First-principles data

Task: estimate the r²SCAN+rVV10 result for zinc blende Al0.67Sc0.33N with O on 6.25% of the anion sites and compensating vacancies on 2.08% of the cation sites (stress-free, one quasi-random Al31Sc16N45O3 cell).
Answer: Q_Bader(Al), mean 2.49 e, Q_Bader(Sc), mean 1.87 e, Q_Bader(N), mean -2.27 e and Q_Bader(O), mean -1.69 e

Task: estimate the r²SCAN + Boltzmann transport with a constant relaxation time result for K2SnBi intermetallic (space group No. 57) (at the r2SCAN equilibrium geometry, lattice constants ordered c < a < b) (remark: this method missed its lab check on Hall coefficients for a constant mean free path; without dispersion, so weakly bound layers or chains may lie too far apart; a component's sign depends on the scattering that is assumed; so anisotropic that a polycrystal's value can lie far from the mean; numerically unsure, as it hardly conducts in one direction).
Answer: initial slope dρ_H/dB of the ordinary Hall resistivity for B ∥ a at 295 K (negative if electron-like) -9.40 ×10⁻¹⁰ m³/C, ordinary Hall coefficient R_0 at 295 K in a weak field parallel to b (negative for electron-like carriers) 42.5 ×10⁻¹⁰ m³/C, R_H (ordinary, B → 0, B ∥ c, T = 295 K, negative if electron-like) -265 ×10⁻¹⁰ m³/C and low-field ordinary Hall constant at 295 K, averaged over field directions (positive if hole-like) -77.4 ×10⁻¹⁰ m³/C

Task: estimate the r²SCAN+rVV10 result for H2/hydroxylated α-Al2O3(0001), bridging OH density 15.3 nm⁻² (coverage 0.73 × 10¹⁴ cm⁻², molecular state) (remark: not checked against measurements).
Answer: ΔE_ads (negative means binding) -0.09 eV

Q: What does LAK on r²SCAN geometries give for an O atom (bonded to 3 In and 1 Ga; 2.83 Å from the defect) at interstitial H (charge +1; as a hydroxyl; nearest metals Ga at 2.4 Å, In at 2.5 Å, Ga at 2.6 Å, In at 2.7 Å and Ga at 2.8 Å) in amorphous indium-gallium oxide (1:2 In:Ga) (remark: such values missed their lab check; a learned potential made the glass)?
A: The ¹⁷O C_Q is 2.85 MHz.

Q: What does harmonic transition-state theory on RPBE//rev-vdW-DF2 give for the cleavage of adsorbed CH2CC into adsorbed CHCC and one H adatom on the Si-terminated (021) face of TiSi2 in the C49 structure (lattice constants ordered a < c < b)?
A: The base-10 logarithm of the forward reaction rate constant in s⁻¹ at 200 °C is 3.8, the base-10 logarithm of the forward reaction rate constant in s⁻¹ at 300 °C is 5.4, the base-10 logarithm of the forward reaction rate constant in s⁻¹ at 400 °C is 6.5 and the common logarithm of the rate constant of the back reaction in s⁻¹ per site, at 300 °C and unit coverages is 4.2.

Task: estimate the r²SCAN result for an O atom (bonded to 3 In; 3.82 Å from the defect) at an O vacancy holding two H (charge +2; as one H on metal and a hydroxyl; the missing O was bonded to 3 In and 1 Zn; nearest metals In at 1.9 Å, In at 2.3 Å, Zn at 2.6 Å, In at 2.8 Å and In at 3.4 Å) in amorphous indium gallium zinc oxide with an atomic ratio of In:Ga:Zn = 10:1:1 (remark: such values missed their lab check; a learned potential made the glass; the sign means little, as η is near 1).
Answer: ¹⁷O C_Q -4.38 MHz and quadrupolar asymmetry parameter η_Q 0.98

Q: What does r²SCAN-D4//ωB97X-D3(BJ) give for gaseous Co(CO)(NO) (name: carbonyl(nitrosyl)cobalt) (remark: not checked against measurements)?
A: The adiabatic ionization energy is 7.81 eV, the EA_vert is 1.18 eV and the adiabatic electron affinity (EA_a) is 1.54 eV.

Q: What does scalar-relativistic PBE0 give for a neutral Ag atom interacting with a neutral Cs atom in vacuum (pair energy minus the sum of the isolated-atom energies, lowest state found) (remark: not checked against measurements)?
A: The pair potential V(r) at r = 0.35 Å is 9395.1 eV, the pair potential V(r) at r = 0.4 Å is 6544.8 eV, the pair potential V(r) at r = 0.45 Å is 4740.1 eV, the pair potential V(r) at r = 0.5 Å is 3509.8 eV, the pair potential V(r) at r = 0.6 Å is 1979.5 eV and the pair potential V(r) at r = 0.7 Å is 1155.5 eV.

Task: estimate the ωB97X-D3(BJ) result for gaseous TaCl2Br⁺ (doublet, cation of: bromodichlorotantalum).
Answer: Hirshfeld charge on Ta 0.78 e, Hirshfeld charge q(Cl) per atom 0.05 e, Hirshfeld charge on Br 0.12 e, Hirshfeld ρ_s(Ta) 0.99, spin population (Hirshfeld) of each chlorine atom 0.00 and Hirshfeld ρ_s(Br) 0.00

Q: What does r²SCAN give for Hf2CuGe4 (space group Cmcm) (r2SCAN structure, axes c < a < b)?
A: The areal ballistic conductance for transport normal to the (111) plane is 0.362 ×10¹⁵ S/m².

Task: estimate the binary-encounter-Bethe (BEB) theory on Hartree-Fock orbitals with an ωB97M-V threshold result for gaseous CF3CHFCF3 (name: 1,1,1,2,3,3,3-heptafluoropropane) (remark: its ionization threshold is unsure).
Answer: total electron ionization (EI) cross-section maximum 10.6 Å²

Q: What does r²SCAN-D4//ωB97X-D3(BJ) give for the gas-phase dissociation PH2(OtBu) → PH2 + OtBu (remark: not checked against measurements)?
A: The bond dissociation energy (BDE) at 0 K is 3.06 eV.

Q: What does DD-RSH-CAM give for a W interstitial defect (W_i) in scandium aluminum nitride ScAl7N8 (space group No. 8) (alloy with ordered site occupancies) (remark: a lower state may be missing; spin-orbit coupling matters here, and is left out; less sure for a partly filled d or f shell; this method missed its lab check)?
A: The (2+/+) charge transition level above the VBM is 3.53 eV, the (2+/+) charge transition level below the CBM is 2.49 eV, the (+/0) charge transition level above the VBM is 4.85 eV and the (+/0) charge transition level below the CBM is 1.16 eV.

Q: What does LAK on r²SCAN geometries give for an O atom (bonded to 3 In at 2.02 to 2.20 Å) in amorphous indium gallium zinc oxide with an atomic ratio of In:Ga:Zn = 4:1:1 (quenched, defect-free, sample ID 1) (remark: such values missed their lab check; a learned potential made the glass)?
A: The ¹⁷O C_Q is 5.15 MHz.

Task: estimate the PBEsol ΔSCF on r²SCAN+rVV10 geometries result for an O atom (bonded to H and Si, and to Ru of the surface) of intact adsorbed SiMe3(OH) on clean RuAl(110) surface (θ = 1.00 nm⁻²) (remark: not checked against measurements).
Answer: core-level O 1s binding-energy shift (relative to O bonded to H and Si in gaseous SiMe3(OH), after adding the adsorbate-free surface's work function) -0.68 eV

Q: What does PBEsol + Boltzmann transport with a constant mean free path give for CrSi2-type HfSn2 (at the r2SCAN equilibrium geometry) (remark: not checked against measurements)?
A: The transverse orbital magnetoresistance ratio averaged over three axes for field times mean free path of 100 T nm is 1.1 %, the transverse orbital magnetoresistance ratio averaged over three axes for field times mean free path of 1000 T nm is 43 %, the orbital LMR at B × MFP = 100 T nm (mean of three axes) is 0.74 % and the orbital LMR at B × MFP = 1000 T nm (mean of three axes) is 20 %.

Q: What does RPBE give for a 4-atom Ru cluster on bare distorted cubic TaN(100) (lowest total energy among the structures sampled, no cluster-surface reaction) (remark: the same calculation in r2SCAN+rVV10 missed its lab check; rests on an intact structure that is metastable against reacting with the surface; a soft, vacancy-free slab, unlike the real crystal)?
A: The average adatom–adatom binding energy per atom of the cluster, isolated-adatom reference (positive = attractive) is 0.59 eV.

Q: What does LAK + Landauer transport give for the θ-CuAl2(110)/Cl (3.3 nm⁻²)/θ-CuAl2(110) junction with Al termination below and Al2 termination above (stacking from bottom to top, close-packed rows parallel) (remark: the same calculation in r2SCAN missed its lab check on sharp joins of pure metals; an idealized interface; may not be converged; a lower structure may exist)?
A: The Sharvin-corrected specific resistance is 1.48 fΩ m², the mean electron reflectance is 56.6 % and the G/A (Landauer) is 0.3818 ×10¹⁵ S/m².

Q: What does PBEsol ΔSCF on r²SCAN+rVV10 geometries give for a surface Hf atom (bonded to 6 O, and to Cl of the adsorbate; 3.2 Å below the adsorbate-free surface's top heavy atom) beside reacted SiCl4 (split into Cl3Si (on O) and Cl (on Hf)) on amorphous HfO2 with 6.7 OH per nm² (coverage 0.84 per nm²) (remark: its lab check passed, but had no case like this; one small patch, and a learned potential made the glass; its calibration, in a metal, may not carry over; other products may be lower; less sure for a transition metal in a compound)?
A: The Hf 4f7/2 core-level binding energy (CLBE, from the surface's pre-adsorption vacuum level, aligned to one measured peak) is 20.48 eV.

Task: estimate the r²SCAN+rVV10 result for atomic O adsorbed on β-Si3N4(0001) with 6.0 OH and 6.0 NH per nm² (θ = 0.67 nm⁻²) (remark: the surface is metastable, as it has a lower form; a bond of the surface opens).
Answer: deformation energy of the substrate 2.93 eV, ΔE_int of the deformed adsorbate and slab -5.33 eV, nonlocal dispersion contribution to the adsorption energy -0.10 eV, adsorption ΔZPE 0.11 eV and highest adsorbate harmonic frequency 1072 1/cm

Task: estimate the harmonic transition-state theory on rev-vdW-DF2 result for CHC* → C2* + H* on Mo(321) (remark: this method missed its lab check on barriers).
Answer: base-10 logarithm of the forward reaction rate constant in s⁻¹ at 200 °C 6.6, base-10 logarithm of the forward reaction rate constant in s⁻¹ at 300 °C 7.7, base-10 logarithm of the forward reaction rate constant in s⁻¹ at 400 °C 8.6 and common logarithm of the rate constant of the back reaction in s⁻¹ per site, at 300 °C and unit coverages 4.8

Q: What does r²SCAN+rVV10//rev-vdW-DF2 give for the reaction HCN* → CH* + N* on Ni/Si-terminated NiSi(010) (axes b < a < c) (remark: not checked against measurements)?
A: The reaction energy with each species adsorbed separately is -0.87 eV.

Q: What does HSE06 give for OH on Se's site in free-standing monolayer 1T-ZrSe2 (remark: depends on the cell's size; one charge is never the lowest in HSE06 (negative U); such values missed their lab check)?
A: The (0/-) charge transition level above the VBM is 0.81 eV, the (0/-) charge transition level below the CBM is 0.40 eV and the ε(0/-1) vs. vacuum is -5.37 eV.

Q: What does rev-vdW-DF2 give for SiH3SiH2SiH2(ads) → SiH3SiH2(ads) + SiH2(ads) on Si-terminated t-MoSi2(112) (remark: this method missed its lab check)?
A: The forward activation barrier from the adsorbed reactant is 0.61 eV.